We ran HSE06 hybrid DFT on OTa<sub>6</sub> in #12 (at a pressure of 9 GPa) and found that its mean density of states in a window of roughly ±0.4 eV centred on E<sub>F</sub> is 0.418 states/eV per atom.

When C<sub>14</sub>N<sub>2</sub>H<sub>6</sub>TeSe in #1 is calculated with PBEsol+D3(BJ) (remark: doubtful), the electron effective mass is 0.43 m₀.

We ran PET-MAD-S 1.6 (machine-learned potential) on Ag2SbGaTe4 in Aem2 and found that its average volume per atom is 34.1 Å³ per atom.

We ran HSEsol on Al<sub>3</sub>N<sub>4</sub>Ti in #221 (using the Al<sub>3</sub>InN<sub>4</sub> cell parameters) and found that its calculated bandgap energy is 0.00 eV.